DFT results

Task: estimate the r2SCAN result for the (10-11) Ba24HgHf5O36 surface (#147).
Answer: surface energy σ 0.75 J m⁻²

Task: estimate the r2SCAN result for CrCo2 (#194).
Answer: site magnetic moment (max.) 1.63 μB, net magnetization 0.82 T and magnitude of the spin polarisation of the Fermi-level density of states 28 %

Task: estimate the PBEsol result for PtAlSi (F-43m).
Answer: theoretical density 8.55 g cm⁻³, signed distance to the hull of all other phases (positive above) -26 meV/atom and N(E_F) 0.33 per eV per atom

Q: What does HSE06 give for CsCuF4 (Cmc21)?
A: The computed smallest valence-to-conduction band separation at the same k-point is 4.05 eV and the computed energy gap including spin-orbit interaction is 4.03 eV.

Task: estimate the RPBE result for the (10-11) Mn9Pd10Ge8 surface (#160) (remark: on the Pd3Ge side of (10−11), O next to Mn, H to Mn and Pd).
Answer: final-state energy E_FS for H2O dissociation (adjacent fragments, RPBE) -0.21 eV

Q: What does r2SCAN give for ZnInSnN3 (#58)?
A: The formation energy per atom is -0.07 eV per atom.

Q: What does r²SCAN+rVV10 give for Ca3GeSe3S (#82)?
A: The compression modulus is 49 GPa.

Task: estimate the r²SCAN+U result for SnV2O7 (#205).
Answer: compression modulus 67 GPa